Computed values

formula & space group & case & method & result \\
\hline
ordered Cd₀.₂Mg₀.₈O & #119 & ε_biax = -2.4% in the (001) plane, all other strains zero & PBEsol & ε(0) 6 \\
Li2TaSbO6 & R3 & - & PBEsol & B0 143 GPa \\
Mg₄N₄V & #215 & +2.4% (001) biaxial strain & PBEsol & mass density 3.010 g/cc; average nearest-neighbour interatomic distance 2.067 angstrom; shortest N–X distance (X in the first shell) 2.017 angstrom; maximum first-shell bond length around nitrogen 2.167 angstrom; εzz (z normal to the (001) plane) -1.419 % \\
ordered Mo₀.₅W₀.₅Te₁.₅S₀.₅ & - & 2D sheet & r2SCAN & IP 5.0 eV \\